[HLE17] CaNi4Au8 (C2/m), Pt substituting for Au (14-fold site), 1 in 16: average DOS within approximately ±0.4 eV of the Fermi level = 0.651 states/eV per atom
[HISS] Co3 Rh1 (Pm3̄m, cubic), gold at the rhodium position, 1 in 8: average DOS within approximately ±0.4 eV of the Fermi level = 0.371 states/eV per atom, spin polarization P close to the Fermi level = -48.20 %, largest local magnetic moment (spin contribution) = 2.155 Bohr magnetons
[r2SCAN+D4] Ca2 Cu1 O3 (Immm, orthorhombic), bromine at the oxygen position (next to 1 Cu), 1 in 15: average DOS within approximately ±0.4 eV of the Fermi level = 0.177 states/eV per atom
[r²SCAN] Mo1 S1 Se3 Ta1 (P3m1, trigonal): average DOS within approximately ±0.4 eV of the Fermi level = 0.336 states/eV per atom
[GGA-PBEsol] Al6 Co1 Cu2 Ir3 (Pmm2, orthorhombic), gold at the copper position (14-fold site), 1 in 8: average DOS within approximately ±0.4 eV of the Fermi level = 0.380 states/eV per atom, spin polarization P close to the Fermi level = -3.62 %, total spin magnetic moment of the cell = 1.507 Bohr magnetons, largest local magnetic moment (spin contribution) = 0.400 Bohr magnetons
[HSE12s] Cu7 La1 O12 (Im3̄, cubic), zinc at the copper position (6-fold site), 1 in 14 (remark: doubtful: the cells may be in different spin or electronic states, so their differences needn't come from the stated change): average DOS within approximately ±0.4 eV of the Fermi level = 0.149 states/eV per atom
[GGA-PBEsol] alpha-Sn (Fd3̄m, cubic), iron at a substitutional site, 3.12% Fe: average DOS within approximately ±0.4 eV of the Fermi level = 0.293 states/eV per atom, largest local magnetic moment (spin contribution) = 2.921 Bohr magnetons
[HSE] Au3 Ga2 Y1 (P1̄, triclinic), neutral gallium vacancy (next to 5 Au), 24-atom cell: average DOS within approximately ±0.4 eV of the Fermi level = 0.327 states/eV per atom
[rev-vdW-DF2] Pt1 Rh2 Y5 (Fmmm, orthorhombic), neutral platinum vacancy, 32-atom cell: average DOS within approximately ±0.4 eV of the Fermi level = 0.918 states/eV per atom
[GGA-PBEsol] CsCl-type TiRu, lanthanum at the titanium position, 6.25% La: average DOS within approximately ±0.4 eV of the Fermi level = 0.390 states/eV per atom
[r²SCAN] Cu2 Mg3 P4 Zn2 (P3̄m1, trigonal), neutral zinc vacancy, 33-atom cell: average DOS within approximately ±0.4 eV of the Fermi level = 0.194 states/eV per atom
[r²SCAN] C3 Mo4 Si1 (Pmm2, orthorhombic), boron at the carbon position (site 2 of 3), 16.7% B: average DOS within approximately ±0.4 eV of the Fermi level = 0.417 states/eV per atom
[DFT-LDA] Ag4 Cu1 Mg5 (P4/mmm, tetragonal): average DOS within approximately ±0.4 eV of the Fermi level = 0.277 states/eV per atom
[r2SCAN-L] As2 W1 (C2/m, monoclinic), antimony at the arsenic position (8-fold site), 1 in 24: average DOS within approximately ±0.4 eV of the Fermi level = 0.409 states/eV per atom
[rev-vdW-DF2] Al1 Ca1 Pt1 (Pbcm, orthorhombic): average DOS within approximately ±0.4 eV of the Fermi level = 0.466 states/eV per atom
[rVV10] Bi1 S1 Sc2 (R3̄m, rhombohedral), tungsten at the bismuth position, 1 in 7: average DOS within approximately ±0.4 eV of the Fermi level = 0.651 states/eV per atom
[DFT-LDA] Cu1 Ni4 Sc1 (F4̄3m, cubic), neutral scandium vacancy, 24-atom cell: average DOS within approximately ±0.4 eV of the Fermi level = 1.055 states/eV per atom
[HSE] GaB3N2P2 (Cm): average DOS within approximately ±0.4 eV of the Fermi level = 0.096 states/eV per atom
[r²SCAN] Ir5 Ru7 (P3m1, trigonal), palladium at the ruthenium position (site 3 of 7), 14.3% Pd: average DOS within approximately ±0.4 eV of the Fermi level = 0.928 states/eV per atom
[LAK] C1 Si3 (P3̄m1, trigonal), arsenic at the silicon position (next to 1 C), 4.17% As: average DOS within approximately ±0.4 eV of the Fermi level = 0.134 states/eV per atom
[BEEF-vdW] Ag2 Ba1 In4 Pd1 (R3̄m, rhombohedral): average DOS within approximately ±0.4 eV of the Fermi level = 0.422 states/eV per atom
[TM] Ni7 Pd1 Sb4 Zr4 (Cmc2₁, orthorhombic), far pair: average DOS within approximately ±0.4 eV of the Fermi level = 0.599 states/eV per atom
[optPBE-vdW] Ba1 Ga2 Pd3 (P6/mmm, hexagonal): average DOS within approximately ±0.4 eV of the Fermi level = 0.331 states/eV per atom
[r²SCAN] Cu3 Ga2 Y1 (P6₃/mmc, hexagonal), germanium at the gallium position, 1 in 12: average DOS within approximately ±0.4 eV of the Fermi level = 0.392 states/eV per atom
[r²SCAN] HfRh2Ga (P4/mmm), neutral N interstitial, 32-atom cell: average DOS within approximately ±0.4 eV of the Fermi level = 0.381 states/eV per atom
[optB88-vdW] Ir1 Sn2 (Fm3̄m, cubic), rhodium at the iridium position, 1 in 8: average DOS within approximately ±0.4 eV of the Fermi level = 0.449 states/eV per atom
[HSE06+D3(BJ)] Hf1 S2 Sn1 Te2 (P3m1, trigonal), bismuth at the tellurium position (site 4 of 4), 1 in 12: average DOS within approximately ±0.4 eV of the Fermi level = 0.242 states/eV per atom
[DFT-LDA] Hf1 Pd1 Sb1 (Pnma, orthorhombic): average DOS within approximately ±0.4 eV of the Fermi level = 0.441 states/eV per atom
[r²SCAN] CoPtZn2 (P4/mmm), Ni substituting for Zn, 1 in 16: average DOS within approximately ±0.4 eV of the Fermi level = 0.337 states/eV per atom, spin polarization P close to the Fermi level = -26.45 %, total spin magnetic moment of the cell = 13.17 Bohr magnetons, largest local magnetic moment (spin contribution) = 1.755 Bohr magnetons
[GGA-PBEsol] Zr3Pd2Zn7 (C2/m): average DOS within approximately ±0.4 eV of the Fermi level = 0.830 states/eV per atom
[DFT-LDA] Mo1 N4 Nb3 (P6̄m2, hexagonal): average DOS within approximately ±0.4 eV of the Fermi level = 0.315 states/eV per atom
[rVV10] NbMoCu2Al8 (P312): average DOS within approximately ±0.4 eV of the Fermi level = 0.608 states/eV per atom